First-principles data

Formula; Space group; Method; Field gradient Vzz (Sc) [×10²¹ V/m²]; Field gradient's asymmetry (Sc); Quadrupole coupling size (Sc) [MHz]; Highest NQR line (Sc) [MHz]
scandium niobium gallium carbide Sc2Nb4Ga3C3; C2/c, No. 15; r2SCAN meta-GGA; 2.29; 0.34; 12.2; 2.57